## MoO(HCl)(NH2) adsorbed on Mo/N-terminated β-Mo2N(001)
rev-vdW-DF2 results
remark: some starts fell apart, so it may be short-lived
N–H bond length in the adsorbate: 1.03 Å
Mo–O bond length in the adsorbate: 1.80 Å

## TiH(NH) adsorbate on the N/Ti-terminated TiN(100) facet
rev-vdW-DF2 results
N–H bond length in the adsorbate: 1.02 Å

## CH2NH2 adsorbate on the Al/Co-terminated CoAl(110) facet
rev-vdW-DF2 results
N–H bond length in the adsorbate: 1.03 Å

## CH2CNH adsorbed on Si-terminated IrSi(011) (axes b < a < c)
rev-vdW-DF2 results
N–H bond length in the adsorbate: 1.03 Å